First-principles data

Formula	Space group	System	Theory	Remark	Result
SnGeTe2	Pnma	electron carriers	HSE06 + spin-orbit coupling	-	Seebeck coefficient S at T = 600 K and doping concentration 1e+18 cm⁻³ -359 uV/K; Seebeck coefficient S at T = 600 K and doping concentration 1e+19 cm⁻³ -347 uV/K; Seebeck coefficient S at T = 600 K and doping concentration 1e+20 cm⁻³ -167 uV/K; Seebeck coefficient S at T = 600 K and doping concentration 1e+21 cm⁻³ -68 uV/K
D024 HfPt3	P6_3/mmc	electron carriers	r2SCAN + spin-orbit coupling	The undoped crystal's own electrons and holes change the coefficient by 10 μV/K or more up to 10²¹ per cm³ at 300 K, up to 10²¹ at 600 K and up to 10²¹ at 900 K, and the second set's often at heavier doping and lower temperature too. Those values hang on the overlap, and on giving electrons and holes the same relaxation time	Seebeck coefficient S at T = 600 K and doping concentration 1e+18 cm⁻³ -9 uV/K